Compound	Symmetry	Theory	Result
Mo6FeNi3N2	#4	Meep, on r²SCAN	photomask dense-line image contrast 93.0 %; two-pitch best-focus delta of the mask 9.3 nm
Mg6GaGe2	#71	DFT-r2SCAN	magnetization M 0.0 μB/atom
La3MgN	#221	DFT-r2SCAN	bulk modulus 58 GPa
In2Ta3Cl9	C2/m	DFT-HSE06	calculated band-gap energy 1.7 eV
Cu2InBS4	#82	Boltzmann equation in r²SCAN	r2SCAN BTE coherent share of κ_lat at 300 K 3.43 %; lattice thermal conductivity anisotropy ratio κ_max/κ_min at 300 K (BTE, r2SCAN) 1.03; lowest principal lattice thermal conductivity at 300 K from the phonon Boltzmann equation with r2SCAN force constants 4.26 W/m-K; mean fractional phonon linewidth ⟨Γ/ω⟩ at T = 300 K from r²SCAN 3.6 %; average lattice thermal conductivity at 300 K (r2SCAN) 4.34 W/m-K
GdPb(110) slab	#123	DFT-r2SCAN	vacuum work function 3.3 eV
Tl2Mn3S6(001) slab	#12	DFT-r2SCAN	surface energy γ 0.1 J m⁻²
LaPd3Se4	#223	r²SCAN+rVV10	second-highest principal plasma energy divided by the highest 1; solar absorptance of a flat surface 61 %; visible light transmission (VLT) at 10 nm film thickness 34 %; plasmonic figure of merit −ε′/ε″ at 633 nm 0.00; R(633 nm) 42 %; reflectance difference between polarizations at 633 nm 0 points